| formula | space group | case | method | density of states N(E) averaged over approximately E_F ± 0.2 eV [states/eV per atom] |
|---|---|---|---|---|
| ScTiNi | Pnma | (001) surface, 14.7 Å film | r2SCAN | 0.859 |